Calculated properties

HISS+SOC predicts that AlZn2Nb in P4/mmm has a lowest optical phonon at the zone centre (negative if imaginary) of 170.4 cm⁻¹.
mTASK predicts that LuSc2InN4 in P4/mmm has a calculated band gap of 1.02 eV.
GFN1-xTB (tight binding) gives Sn7Ge4Si in P3m1 a shear modulus (Hill average) of 17.53 GPa, a Young's modulus (Hill average) of 47.45 GPa, an elastic constant C11 of 75.37 GPa, an elastic constant C12 of 41.19 GPa, an elastic constant C13 of 40.30 GPa and an elastic constant C33 of 93.88 GPa.
SevenNet-l3i5 (machine-learned potential) predicts that La2Fe2Al2C in C2/m (+1.6% biaxial strain in the (001) plane) has a lowest optical phonon at the zone centre (negative if imaginary) of 87.77 cm⁻¹.